DFT results

crystal & symmetry & functional & result \\
\hline
Zr4NbN4 & I4/m & r2SCAN meta-GGA & size of the Nb NMR quadrupolar coupling CQ 4.99 MHz; Nb NQR frequency ν_NQR (highest line) 0.832 MHz; nitrogen electric field gradient (Vzz) -0.22 ×10²¹ V/m²; EFG asymmetry parameter η at the N site 0.79; size of the N NMR quadrupolar coupling CQ 0.107 MHz; N NQR frequency ν_NQR (highest line) 0.102 MHz \\
Mn5Co24 & I-43m & r2SCAN meta-GGA & Mn 3d partial density of states at the Fermi level per eV per Mn atom 0.30; Co 3d partial density of states at the Fermi level per eV per Co atom 0.76 \\
NaTl3Mn2Cl9 & P-3m1 & r2SCAN+U+rVV10 & magnetic moment per atom 0.6 Bohr magnetons per atom \\
Sc3Rh4Sb & R-3m & r2SCAN meta-GGA & shortest Sc–Rh bond length 2.71 angstrom; shortest Rh–Sb bond length 2.81 angstrom \\
Ti3SiC & Pnma & r2SCAN meta-GGA & electronic DOS at the Fermi energy 0.54 per eV per atom \\
RbIrTe2 & R-3m & r2SCAN+rVV10 & mn* parallel to the (001) plane 0.23 m0; electron m* (∥ c) 0.41 m0 \\
MgZr5N6 & C2/m & r2SCAN meta-GGA & Re(ε) at 633 nm -9.3; Im(ε) at 633 nm 3.5 \\
SrYSb & I4/mmm & r2SCAN+rVV10 & shortest Y–Sb bond length 3.26 angstrom; shortest Sr–Sb bond length 3.40 angstrom \\
HgCdSnSe4 & I-4 & r2SCAN+rVV10 shifted to the HSE06 gap & long-wavelength index of refraction 2.82; electronic dielectric constant 7.94; refractive index n (λ = 589 nm) 3.12; long-wavelength Δn 0.005; 589 nm birefringence 0.062; direct absorption onset at α = 1 μm⁻¹ 1.32 eV \\
ordered Mg3In0.25Ga0.75 & P4/mmm & r2SCAN meta-GGA & CIE 1976 lightness 92; CIELAB a* (+ red, − green) 2; yellowness (b*) 0.00; CIELAB chroma 2 \\
Ni2InSe3 & P-3m1 & r2SCAN meta-GGA & E_form -0.4 eV/atom \\
MoCrIr6 & P4/mmm & r2SCAN meta-GGA & E_form -0.3 eV/atom \\
Y4BiSe3 & Cmmm & r2SCAN+rVV10 & bulk elastic modulus 78 GPa \\
CrSi4P4 & P1 & r2SCAN meta-GGA & bulk elastic modulus 100 GPa \\
K6Hg2O & Fm-3m & r2SCAN meta-GGA & E_form -0.5 eV/atom \\
YScFe4 & F-43m & r2SCAN meta-GGA & V/N 16 Å³ per atom \\